First-principles data

monoclinic CSi7 [Pm] (-3% uniaxial strain along [100]) was studied in PBE, where its density of states N(E) averaged over approximately E_F ± 0.2 eV equals 0.085 states/eV per atom, its E_strained − E_unstrained equals 12.23 meV/atom and its uniaxial stress σ (positive in tension) equals -7.339 GPa.
A 2D form of ReMoTe4 was studied in LDA, where its density of states N(E) averaged over approximately E_F ± 0.2 eV equals 0.373 states/eV per atom.
Within PBEsol+D3(BJ), CuSb2GaTe5 [P3m1] is found to have a density of states N(E) averaged over approximately E_F ± 0.2 eV of 0.292 states/eV per atom.
Within PBE, Ti3Al5 [Pmmm] (+2% biaxial strain in the (010) plane) is found to have a density of states N(E) averaged over approximately E_F ± 0.2 eV of 0.627 states/eV per atom.